Simulation summary

| Formula | Space group | Case | Functional | Remark | Result | experiment |
|---|---|---|---|---|---|---|
| monoclinic ScHf2TaC4 | No. 10 | Sc_{Ta} (q = 0) defect, 32-atom supercell, referenced to the pure elements | r2SCAN | - | defect formation energy 1.29 eV | - |
| (100)-oriented tetragonal HfNb2VC4 surface | No. 139 | thickness t = 8.9 Å | optPBE-vdW | - | mean density of states in a window of roughly ±0.2 eV centred on EF 0.322 states/eV per atom | - |
| WC-type hafnium monosulfide | - | - | r2SCAN | - | lattice parameter a 3.387 Å; cell parameter along the c axis 3.427 Å; ρ_calc 10.27 g/cm^3; mean nearest-neighbor separation 2.600 Å; mean nearest-neighbour (NN) distance of hafnium for a coordination number of 6 2.600 Å | a = 3.375, c = 3.435 Å (hexagonal) |
| IrNi3CuAl5 | P4mm | neutral Al-on-Ni antisite (next to 8 Al), 40-atom cell, from the pure elements | PBEsol | - | defect formation energy 1.72 eV | - |
| (11-20)-oriented rhombohedral CaPuO4 surface | No. 166 | thickness t = 3.8 Å | r2SCAN | - | net magnetization 0.33 Bohr magnetons per atom | - |
| (110)-oriented tetragonal YHf4Ru5 surface | No. 123 | thickness t = 4.6 Å | PBEsol | - | WF 4.13 eV | - |
| AlB4P3As2 | R3m | Ge substituting for P (site 1 of 3), 1 in 12 | r2SCAN | - | substitution energy 1.51 eV | - |
| rhombohedral Ru6NiAl7 | No. 148 | Hg_{Al} defect (next to 2 Ni and 6 Ru), sublattice concentration 1/14 | LDA | - | mean density of states in a window of roughly ±0.4 eV centred on EF 0.691 states/eV per atom | - |
| (001)-oriented orthorhombic Ni5Ga6 surface | No. 71 | thickness t = 11.9 Å | PBEsol | - | mean density of states in a window of roughly ±0.2 eV centred on EF 0.454 states/eV per atom | - |
| Heusler TaCo2Al | - | Re_{Ta} defect, sublattice concentration 1/8 | PBEsol | - | lattice parameter a 5.876 Å; average bond length at the dopant site (8 nearest neighbors) 2.522 Å; per-atom volume change ΔV/V0 -0.643 % | - |
| (110)-oriented baddeleyite-type hafnium oxide surface | - | thickness t = 10.8 Å | r²SCAN+D3(BJ) | - | VBM depth below vacuum 6.11 eV | - |
| AlGa3Se2S2Te2 | P1 | - | r2SCAN | doubtful | directionally averaged hole effective mass (harmonic mean) 1.766 m_0 | - |
| orthorhombic BaAl4O7 | No. 31 | Ga_{Al} defect (site 2 of 2), 12.5% Ga-doped | GW (G₀W₀@r²SCAN) | - | calculated max. energy gap near EF 6.747 eV; calculated highest occupied to lowest unoccupied eigenvalue gap 6.747 eV | - |
| (11-20)-oriented trigonal Ir2RhCo3 surface | No. 156 | thickness t = 7.9 Å | PBEsol | - | surface energy 2.82 J m⁻² | - |
| monoclinic Ga6NP2As3 | No. 6 | - | r2SCAN | - | lattice parameter a 6.629 Å; b-axis lattice constant 3.830 Å; cell parameter along the c axis 9.337 Å | - |
| (110)-oriented monoclinic VWGe4 surface | No. 12 | thickness t = 9.1 Å | PBEsol | - | mean density of states in a window of roughly ±0.2 eV centred on EF 0.605 states/eV per atom | - |